DFT results

Compound & Space group & System & Theory & Remark & Result \\
\hline
filled skutterudite Ru$_{4}$ThP$_{12}$ & - & neutral phosphorus on the ruthenium site, 34-atom cell, from the pure elements & HSE & doubtful: it includes the strain energy of another functional's geometry & E$_{f}$ 5.56 eV \\
Ir$_{9}$Nb$_{2}$Hf & P$\bar{3}$m1, trigonal & - & AM05 & - & DOS near E$_{F}$ (about ±0.4 eV) 0.488 states/eV per atom; mixing energy relative to NbIr$_{3}$ and HfIr$_{3}$ in the Pm$\bar{3}$m structure -14.04 meV/atom \\